DFT results

r²SCAN+rVV10 run on OH-terminated α-cristobalite SiO2(101) with 4.9 OH nm⁻² as single silanols, reaction O-Si(OEt)3* + H → O-Si(OEt)2(OCHMe)* + H2 (hydrogen abstraction by a radical; following O-H* + Si(OEt)4 → O-Si(OEt)3* + EtOH; the grafted Si is bonded to one O of the surface), cell area 1.63 nm² (remark: not checked against measurements) finished: E_a (from the adsorbed state) = 0.08 eV, barrier height measured from the separated reactants = 0.06 eV, reverse barrier from the adsorbed products = 0.47 eV, effective activation barrier E_eff (maximum height of any state above any preceding state, desorption included) = 0.08 eV
RPBE//r²SCAN+rVV10 run on (111)-oriented silicon in which every top surface atom carries one H atom, etch step (*Si)SiBr3 + H2O(g) → *SiH + SiBr3(OH)(g) (H2O breaking the last Si-Si back bond), cell area 1.15 nm² (remark: r2SCAN+rVV10 missed its lab check on barriers) finished: energy barrier from the adsorbed reactants to the transition state = 1.72 eV, energy of the transition state with respect to the infinitely separated reactants = 1.79 eV, reverse barrier from the adsorbed products = 2.71 eV, ΔE_overall (maximum of later-state minus earlier-state energy, incl. desorption) = 1.79 eV